{"formula": "Ir(111) surface with a 1/4 ML (2×2) oxygen overlayer in fcc hollow sites", "case": "surface Ir atom (bonded to 9 Ir, and to Cl of the adsorbate; 1.2 Å below the adsorbate-free surface's top heavy atom; one of 2 alike) beside intact adsorbed WCl5, adsorption density 0.98 nm⁻²", "xc": "r2SCAN on r2SCAN+rVV10 geometries", "remark": "a bond of the surface opens", "ground-state q_Bader(Ir) [e]": 0.09, "final-state Bader charge of Ir, including the core-hole charge [e]": -0.08, "spread of initial-state Ir 4f7/2 binding-energy shifts over like sites (maximum minus minimum) [eV]": 0.23}
{"formula": "Ir/1H-MoS2 monolayer with one upper-face S monovacancy (one Ir atom, no substrate)", "case": "adsorbed from above", "xc": "r2SCAN+rVV10", "QTAIM charge of Ir [e]": -0.30, "site-projected moment of Ir (Hirshfeld scheme) [μ_B]": 0.79, "total magnetization [μ_B]": 1, "r_min(Ir–Mo) [angstrom]": 2.51}
{"formula": "Ir_i in amorphous W39Si23N38", "case": "largest-void insertion with ionic relaxation, mean of the per-site values", "xc": "r2SCAN", "remark": "a learned potential made the glass", "net atomic charge of Ir from Bader analysis, saddle point of the easiest hop [e]": -0.91, "V_B(Ir) at the TS of the lowest-E_a hop [Å^3]": 20.7, "Ir magmom at the transition state of the easiest hop [μ_B]": 0.1, "minimum Ir–neighbour separation at the saddle point of the most facile hop [angstrom]": 2.16}